Calculated properties

orthorhombic Pb₂CaSe₃ (No. 71) | hybrid DFT (HSE06) | energy of formation: -1.14 eV per atom
cubic PtTi₃ (No. 221) | mBEEF (remark: doubtful: it includes the strain energy of another functional's geometry) | energy of formation: -0.58 eV per atom